Relaxed structures from a DFT study of a free-standing 4.06 nm thick (110) film of ScAl (Pm-3m); 17 atomic layers

They can include metastable forms, forms that only their symmetry keeps from distorting, and reference structures, such as a clean host or a free molecule. Many lattices were held, and may come from another functional.

A film (17 Al and 17 Sc atoms), relaxed in PBEsol:
34
Lattice="3.3735 0 0 0 4.7708 0 0 0 53.2" pbc="T T F"
Sc 1.684 4.583 7.54
Al 3.371 2.153 7.772
Al 3.37 0.142 9.905
Sc 1.683 2.509 10.149
Sc 1.684 0.054 12.367
Al 3.37 2.441 12.502
Al 3.37 0.016 14.737
Sc 1.683 2.404 14.828
Sc 1.683 0.02 17.126
Al 3.37 2.406 17.185
Al 3.37 0.007 19.494
Sc 1.684 2.394 19.532
Sc 1.683 0.009 21.869
Al 3.37 2.395 21.89
Al 3.369 0.01 24.236
Sc 1.682 2.395 24.245
Sc 1.682 0.011 26.607
Al 3.37 2.397 26.606
Al 3.371 0.013 28.975
Sc 1.684 2.399 28.967
Sc 1.683 0.019 31.341
Al 3.37 2.404 31.322
Al 3.369 0.018 33.716
Sc 1.682 2.406 33.68
Al 3.368 2.427 36.027
Sc 1.681 0.04 36.084
Sc 1.683 2.422 38.384
Al 3.369 0.034 38.471
Al 3.369 2.463 40.709
Sc 1.683 0.075 40.84
Sc 1.682 2.521 43.063
Al 3.369 0.152 43.305
Al 3.368 2.109 45.438
Sc 1.682 4.541 45.665

A film (17 Al and 17 Sc atoms), relaxed in PBEsol:
34
Lattice="3.3735 0 0 0 4.7708 0 0 0 53.2" pbc="T T F"
Sc 1.687 0 7.45
Al 0 2.385 7.705
Al 0 0 9.827
Sc 1.687 2.385 10.097
Sc 1.687 0 12.294
Al 0 2.385 12.453
Al 0 0 14.669
Sc 1.687 2.385 14.779
Sc 1.687 0 17.073
Al 0 2.385 17.146
Al 0 0 19.449
Sc 1.687 2.385 19.499
Sc 1.687 0 21.838
Al 0 2.385 21.868
Al 0 0 24.218
Sc 1.687 2.385 24.231
Sc 1.687 0 26.6
Al 0 2.385 26.6
Al 0 0 28.982
Sc 1.687 2.385 28.969
Al 0 2.385 31.332
Sc 1.687 0 31.362
Sc 1.687 2.385 33.701
Al 0 0 33.751
Sc 1.687 0 36.127
Al 0 2.385 36.054
Sc 1.687 2.385 38.421
Al 0 0 38.531
Al 0 2.385 40.747
Sc 1.687 0 40.906
Sc 1.687 2.385 43.103
Al 0 0 43.373
Al 0 2.385 45.495
Sc 1.687 0 45.75

A film (17 Al and 17 Sc atoms), relaxed in r2SCAN:
34
Lattice="3.3735 0 0 0 4.7708 0 0 0 53.2" pbc="T T F"
Sc 1.683 4.515 7.366
Al 3.37 2.079 7.624
Al 3.37 0.148 9.752
Sc 1.683 2.509 10.02
Sc 1.683 0.069 12.246
Al 3.37 2.459 12.404
Al 3.37 0.029 14.637
Sc 1.683 2.419 14.745
Sc 1.683 0.043 17.049
Al 3.37 2.431 17.124
Al 3.369 0.014 19.437
Sc 1.683 2.401 19.486
Sc 1.683 0.014 21.833
Al 3.369 2.4 21.861
Al 3.37 0.013 24.218
Sc 1.683 2.398 24.231
Sc 1.683 0.011 26.605
Al 3.37 2.396 26.605
Al 3.369 0.015 28.991
Sc 1.682 2.401 28.979
Al 3.369 2.408 31.35
Sc 1.683 0.022 31.377
Sc 1.682 2.411 33.725
Al 3.369 0.024 33.773
Al 3.369 2.444 36.088
Sc 1.683 0.056 36.161
Sc 1.682 2.433 38.465
Al 3.369 0.044 38.573
Al 3.369 2.459 40.807
Sc 1.683 0.07 40.964
Sc 1.683 2.511 43.192
Al 3.37 0.149 43.459
Al 3.369 2.078 45.587
Sc 1.682 4.514 45.845
